{"compound": "Mn1 Sb2 (001)", "space_group": "Pa-3, #205", "system": "6.5 Å film", "method": "DFT (PBEsol)", "mean nearest-neighbour distance [Å]": 2.646, "distance between the top and bottom atomic planes of the slab [Å]": 3.278, "shortest interatomic distance d_min [Å]": 2.646}
{"compound": "La2Rh2Pd", "space_group": "P4/mbm", "method": "SevenNet-l3i5 (machine-learned potential)", "cell volume per atom [Å³ per atom]": 22.2}
{"compound": "Cu1 Ge1 Rh2", "space_group": "Fm-3m, #225", "system": "N_i^× defect, 32-atom cell", "method": "DFT (r2SCAN)", "maximum host-atom displacement [Å]": 0.525}
{"compound": "Hf3 Se8 Te2 Ti2", "space_group": "Cm, #8", "method": "TASK", "mean density of states in a window of roughly ±0.4 eV centred on E_F [states/eV per atom]": 0.226}
{"compound": "Cl4 Sc4 Se3 Te1", "space_group": "Fmm2, #42", "method": "HSE06+D3", "cell volume per atom [Å³ per atom]": 26.3}
{"compound": "MgYPt4Al2", "space_group": "R-3m", "system": "(11-20) surface, 8.6 Å film", "method": "DFT (r2SCAN)", "specific surface energy [J/m²]": 1.48}
{"compound": "Al1 B1 Ga2 P4", "space_group": "P3m1, #156", "system": "S_P defect (next to 1 Al and 3 Ga), 1 in 16", "method": "DFT-LDA", "remark": "doubtful: it includes the strain energy of another functional's geometry", "substitutional energy [eV]": 0.02}
{"compound": "In3 Mg1 Y4", "space_group": "I4/mmm, #139", "method": "DFT (PBEsol)", "cell volume per atom [Å³ per atom]": 25.6}
{"compound": "HfIrSn", "space_group": "F-43m", "method": "PET-OMat-S (machine-learned potential)", "longitudinal sound velocity v_l (polycrystalline) [km/s]": 3.590, "polycrystalline transverse sound velocity [km/s]": 1.234, "elastic-constant Debye temperature T_D [K]": 150.2}
{"compound": "ilmenite-type ZnSiO3", "space_group": "R-3", "system": "(11-20) surface, 9.5 Å film", "method": "hybrid DFT (HSE06)", "specific surface energy [J/m²]": 1.17}
{"compound": "S1 Se2 Te1 Zn4", "space_group": "I-42m, #121", "method": "SevenNet-l3i5 (machine-learned potential)", "elastic constant C44 [GPa]": 30.69, "maximum zone-centre phonon frequency ω_max of the modelled cell [1/cm]": 271.2, "ΔE_mix vs. I-42m Zn4Se3Te and I-42m Zn4S3Te [meV/atom]": -1.939, "ν (Hill average)": 0.335, "longitudinal sound velocity v_l (polycrystalline) [km/s]": 4.160, "polycrystalline transverse sound velocity [km/s]": 2.074}
{"compound": "Bi2 In9 La3 Te16 Y6", "space_group": "P1, #1", "system": "far pair", "method": "DFT (PBEsol)", "remark": "doubtful", "pair interaction energy (negative = attractive) [eV]": 0.165}
{"compound": "Ta3Mo4", "space_group": "R-3m", "system": "(0001) surface, 13.0 Å film", "method": "HISS", "theoretical band gap [eV]": 0.00}
{"compound": "Sc5PtNi4", "space_group": "P4/mmm", "method": "hybrid DFT (HSE06)", "mean density of states in a window of roughly ±0.2 eV centred on E_F [states/eV per atom]": 0.552}
{"compound": "Ni1 Rh3", "space_group": "Pmmm, #47", "system": "Rh_Ni^× defect, 32-atom cell, Rh-rich", "method": "SG4", "remark": "doubtful: it includes the strain energy of another functional's geometry", "E_f [eV]": 0.07}
{"compound": "Al1 Li1 Mo2 O8", "space_group": "P-1, #2", "system": "Ta_Mo defect (site 1 of 2), 1 in 8", "method": "SCAN+rVV10", "remark": "doubtful: it includes the strain energy of another functional's geometry", "substitutional energy [eV]": -0.61}